Calculated properties

Crystal & Space group & Method & Result \\
\hline
rhombohedral HgIn$_{4}$P$_{4}$S & R3m & r2SCAN+rVV10 & average Bader volume of Hg 26.0 Å³; average Bader volume of In 21.2 Å³; average Bader volume of P 29.1 Å³; average Bader volume of S 27.7 Å³ \\
rhombohedral Ni$_{9}$ScZr$_{2}$ & R$\bar{3}$m & r²SCAN & average Bader volume of Sc 10.8 Å³; average Bader volume of Zr 13.6 Å³; average Bader volume of Ni 13.2 Å³ \\
cubic BRh$_{6}$Zr$_{2}$ & Fm$\bar{3}$m & r²SCAN & average Bader volume of Zr 12.2 Å³; average Bader volume of Rh 16.4 Å³; average Bader volume of B 5.7 Å³ \\
Y2Fe5Al5 & Pmmm & r²SCAN & average Bader volume of Y 15.8 Å³; average Bader volume of Fe 19.1 Å³; average Bader volume of Al 13.5 Å³ \\
OsSbTe & P21/c & r²SCAN & average Bader volume of Os 20.1 Å³; average Bader volume of Sb 22.7 Å³; average Bader volume of Te 24.6 Å³ \\
SrSb2Se4 & Cmcm & r2SCAN+rVV10 & average Bader volume of Sr 19.9 Å³; average Bader volume of Sb 21.9 Å³; average Bader volume of Se 32.7 Å³ \\
Al2O3 & P2/c & r²SCAN & average Bader volume of Al 3.3 Å³; average Bader volume of O 13.1 Å³ \\
orthorhombic BaCuScSeTe$_{2}$ & Cmcm & r2SCAN+rVV10 & average Bader volume of Ba 26.8 Å³; average Bader volume of Cu 14.8 Å³; average Bader volume of Sc 11.6 Å³; average Bader volume of Te 39.4 Å³; average Bader volume of Se 29.9 Å³ \\
d-type potassium copper trifluoride & - & r2SCAN+U & average Bader volume of K 17.8 Å³; average Bader volume of Cu 8.7 Å³; average Bader volume of F 13.4 Å³ \\
tetragonal CrNi$_{14}$Zn & P4/mmm & r²SCAN & average Bader volume of Cr 9.8 Å³; average Bader volume of Ni 10.9 Å³; average Bader volume of Zn 10.3 Å³ \\
monoclinic Cs$_{2}$Pd(N$_{3}$)$_{4}$ (cesium tetraazidopalladate(II)) & P2$_{1}$/c & r²SCAN & average Bader volume of Cs 37.9 Å³; average Bader volume of Pd 20.9 Å³; average Bader volume of N 15.0 Å³ \\
tetragonal MgPd$_{2}$Sc$_{2}$ & P4/mbm & r²SCAN & average Bader volume of Sc 11.7 Å³; average Bader volume of Mg 9.7 Å³; average Bader volume of Pd 31.3 Å³ \\